First-principles data

TiMoN2 [Pmmn, no. 59], chlorine dissolved at low concentration
functional: DFT (r2SCAN)
E_sol(Cl_N): 4.17 eV
ΔH_sol(Cl on N site) at saturation: 5.93 eV
volume change per Cl atom substituting for N: 10.6 Å3

YMoN2 [Pnma, no. 62], chlorine dissolved at low concentration
functional: DFT (r2SCAN)
E_sol(Cl_N): 0.38 eV
ΔH_sol(Cl on N site) at saturation: 3.12 eV
volume change per Cl atom substituting for N: 11.2 Å3

HfTaN2 [Pbcm, no. 57], chlorine dissolved at low concentration
functional: DFT (r2SCAN)
E_sol(Cl_N): 2.96 eV
ΔH_sol(Cl on N site) at saturation: 5.51 eV
volume change per Cl atom substituting for N: 10.3 Å3

Ga2Hf5N3 [R-3m, no. 166], chlorine dissolved at low concentration
functional: DFT (r2SCAN)
E_sol(Cl_N): 1.40 eV
ΔH_sol(Cl on N site) at saturation: 3.96 eV
volume change per Cl atom substituting for N: 11.3 Å3

Ti2PtN [Cmcm, no. 63], chlorine dissolved at low concentration
functional: DFT (r2SCAN)
E_sol(Cl_N): 1.13 eV
ΔH_sol(Cl on N site) at saturation: 3.44 eV
volume change per Cl atom substituting for N: 10.7 Å3

ordered Zr0.125Ti0.875N [Fm-3m, no. 225], chlorine dissolved at low concentration
functional: DFT (r2SCAN)
E_sol(Cl_N): 0.45 eV
ΔH_sol(Cl on N site) at saturation: 2.97 eV
volume change per Cl atom substituting for N: 12.3 Å3